Computed values

TiZnRh$_{2}$ [P4/mmm] by LAK (remark: doubtful: it includes the strain energy of another functional's geometry) -> energy of mixing from TiRh3 and TiZn3 in the Pm-3m structure -298.1 meV/atom